Task: estimate the LDA result for monoclinic O7 Ti2 V2 [No. 12].
Answer: average DOS within approximately ±0.4 eV of the Fermi level 0.510 states/eV per atom, spin polarization near the Fermi level 95.16 % and max. atomic spin moment m_s 1.798 Bohr magnetons

Q: What does PET-OMat-S (machine-learned potential) give for tetragonal H6 Na1 Pr1 Ru1 [No. 131]?
A: The G_H is 26.87 GPa, the Young's modulus (Voigt–Reuss–Hill average) is 69.16 GPa, the largest normal-mode wavenumber at the simulation cell's Brillouin-zone center is 1794 cm-1, the energy per atom referenced to the F-43m atomic arrangement is 16.07 meV atom⁻¹, the Poisson's ratio ν_H in the Hill approximation is 0.287 and the longitudinal wave speed c_L in a polycrystal is 4.391 km s⁻¹.